DFT results

Within PBE0-D3(BJ)/SMD//B3LYP-D4, the wet-etch step in which aqueous HF2⁻ breaks the Si-Ge bond of the SiGe cluster model SiF3-Ge(GeH3)3 (plus 3 explicit H2O, etchant conc. 1 M, proceeding associatively) (remark: this method missed its lab check; no saddle was found, so a constrained structure stands in for it) is found to have a Gibbs free energy of the first transition state (Si-F bond formation) relative to the separated reactants at 25 °C of 35.0 kJ/mol.

A K-for-Si substitution (K_{Si}) in Ni2Si (No. 62) was studied in r²SCAN (remark: not checked against measurements), where its K impurity formation energy, referenced to bulk K and bulk Si equals 6.19 eV.

Within r²SCAN, B on Al's site next to interstitial N in wurtzite AlN (P63mc) (charge -1, Cs symmetry, local vibrational mode: the highest of 3, shared by the defect's N and B) is found to have a proportion of the vibrational mode's kinetic energy localised on the nitrogen of the defect of 0.51, a proportion of the vibrational mode's kinetic energy localised on the boron of the defect of 0.32, a modal KE fraction (N neighbor, 1.49 Å from defect N) of 0.14 and a tilt of the defect N atom's oscillation direction away from the c-axis of 73 degrees.

the reaction CH3CH2I* → CH3CHI* + H* on Ir(111) precovered with 4.8 I per nm² (1.03 nm² cell) was studied in r²SCAN+rVV10//rev-vdW-DF2 (remark: the same calculation in rev-vdW-DF2 missed its lab check on clean surfaces' barriers), where its reaction barrier measured from the adsorbed reactant equals 0.95 eV, its E_a,app (from the gas-phase reactant) equals 0.19 eV and its change in apparent activation energy relative to the clean surface, both measured from the gas phase equals 0.83 eV.

Within ωB97X-D3(BJ), gaseous WO(CH3S)F3 is found to have an electric dipole magnitude of 2.57 D.

The ligand transfer F* + Hhfac → hfac* + HF, which hands hfac to the added Zn atom (originally bonded to 5 F) on ZnF2(110) with one added ZnF2 unit (lateral cell area of 1.65 nm²) was studied in rev-vdW-DF2//r²SCAN+rVV10 (remark: r2SCAN+rVV10 missed its lab check on barriers), where its ΔE‡ relative to the adsorbed state equals 0.54 eV, its saddle-point energy relative to the separated reactants equals -0.65 eV and its transition-state energy relative to the adsorbed products equals 0.43 eV.

Sb on Sn's site next to Zn on Sn's site in rutile SnO2 (P42/mnm) (charge +1, spin 1, about C1 symmetry, nucleus: O with 2 Sn at 2.14 to 2.16 Å and 1 Zn at 2.29 Å, with the most spin) was studied in HSE06, where its l = 1 component of the spin population in the atom's PAW sphere equals 0.731 electrons.

An O atom (bonded to 3 Ga; 2.47 Å from the defect) at an O vacancy with one H 3.8 Å away (charge -1; as H on metal; the missing O was bonded to 2 Ga and 1 Zn; the metals nearest to the vacant site are Zn at 1.7 Å, Ga at 1.8 Å, Zn at 2.1 Å, Zn at 2.4 Å and Zn at 2.8 Å) in amorphous Ga-Zn-O with Ga:Zn = 1:2 was studied in HSE06 on r²SCAN geometries (remark: such values missed their lab check; a learned potential made the glass; metals trap two of the electrons, and in HSE06 such forms are almost never as stable as charge +1), where its ¹⁷O quadrupole coupling constant (C_Q) equals 6.37 MHz.

near-interfacial H_i defect in an a-Y2O3/a-SiO2 stack (depth of 3.8 Å in amorphous Y2O3 from interface 1, 1 O neighbor(s) in charge state +2, 3 Y neighbor(s) in charge state -1, E_F = E_VBM of a-Y2O3, referenced to molecular H2) was studied in HSE06 (remark: one site in one model; includes a wider rearrangement of the stack; the H stays a proton, with its electrons on the stack's own atoms; not converged with the cell's size; not checked against measurements), where its E_f (q = 0) equals 0.68 eV.

The reaction Si-O + HBr → Si-Br + H-O of one molecule with one Si-O bond in amorphous MgSiO3 (at one 1.64 Å bond picked for a low transition state, with the attacked Si bonded to 4 O, and the leaving O to 1 Si and 2 Mg at angles of 116° and 134° to the bond) was studied in r²SCAN+rVV10 (remark: a learned potential made the glass; other bonds change too; the highest of 2 saddles; a higher saddle may lie on the way), where its ZPE of the transition state minus that of the free gas and the empty glass equals 0.05 eV.

Interstitial Ar in Pd (Fm-3m) (most stable site, Ar takes a site of Pd and pushes that atom out, Ar next to 13 Pd, host Pd displaced off the lattice sites) was studied in r²SCAN (remark: run without spin, though r2SCAN would give the crystal moments), where its minimum Ar-Pd distance equals 2.87 Å and its distance from Ar to the nearest ideal Pd lattice site (vacant) equals 0.05 Å.

An In atom (with a share of the trapped electrons; neighbours O at 2.16, 2.24, 2.28, 2.31 and 2.34 Å; nearest metal In at 3.15 Å; 1.87 Å from the defect) at an O vacancy (charge 0; the missing O was bonded to 4 In; nearest metals In at 1.8 Å, In at 1.9 Å, In at 1.9 Å, In at 3.6 Å and In at 3.7 Å) in amorphous oxide with a metal composition of In:Ga:Zn = 5:1:3 was studied in HSE06 ΔSCF on r²SCAN geometries (remark: not checked against measurements; a learned potential made the glass), where its In 3d binding energy relative to the average for indium in the defect-free film equals -0.15 eV.